formula  symmetry  system  method  remark  result
Ta₂Te₂Se  C2/m, #12  -  r²SCAN+D3(BJ)  -  formation energy from the elements -0.56 eV/atom
GaPO₂S₂  P1, #1  -  HISS  -  calculated max. energy gap near EF 4.961 eV; calculated E_LUMO − E_HOMO 4.961 eV
cubic Laves phase ZrCr₂  -  Mo_Zr center, 1-in-8 replacement  PBEsol  doubtful: the average over energy may be far from the value at the Fermi level itself, and can even change the other way  density of states within about 0.4 eV of the Fermi energy 0.810 states/eV per atom
Ca2Pt4Zn3Ga  P-4m2  neutral Zn vacancy (4-fold site), 30-atom cell  PBEsol  -  density of states within about 0.4 eV of the Fermi energy 0.332 states/eV per atom
Cs₃MnI₅  I4/mcm, #140  Iᵢ⁰ center, 36-atom cell, μi = μi(pure element)  r²SCAN+rVV10  doubtful: it includes the strain energy of another functional's geometry  E_form 0.20 eV
Ga₆Al₂P₇Sb  P1, #1  Mg_Al center (next to 2 P and 2 Sb), 1-in-4 replacement  BEEF-vdW  doubtful: it includes the strain energy of another functional's geometry  substitutional energy 0.41 eV
BaMg₉Al₃  P1̄, #2  -  PBEsol  -  density of states within about 0.4 eV of the Fermi energy 0.411 states/eV per atom
Sc₃Fe₄Ge₂Si₂  Immm, #71  Vac_Sc⁰ center (6-fold site), calculated in a cell of 33 atoms  HSE06  not the ground state  density of states within about 0.4 eV of the Fermi energy 0.330 states/eV per atom; spin polarization near EF -15.19 %; total spin magnetic moment of the cell 31.01 Bohr magnetons; largest on-site spin moment 2.944 Bohr magnetons
MgHf₃Pt₂  Pmc2₁, #26  -  MACE-MPA-0 (machine-learned potential)  -  Hill-averaged shear modulus GH 41.46 GPa; Young's modulus (Voigt–Reuss–Hill average) 112.2 GPa; polycrystalline Poisson's ratio ν (Hill average) 0.353; vL (polycrystal) 3.720 km s⁻¹; aggregate shear-wave velocity VS 1.772 km s⁻¹; Debye temperature from elastic wave velocities 218.9 K
(001)-oriented Ra₂GeO₄ surface  I4/mmm, #139  film thickness 13.3 Å  r²SCAN+D3(BJ)  -  ionisation energy 2.81 eV
GaSiSn₂Bi₂  Pm, #6  -  LDA  -  density of states within about 0.4 eV of the Fermi energy 0.518 states/eV per atom; energy relative to the composition-weighted average of GaSnBi and SiSnBi in their I4mm forms 7.044 meV/atom
Hg₅O₄Cl₂  Ibam, #72  N_O center, 1-in-16 replacement  PBEsol  -  substitutional energy 3.38 eV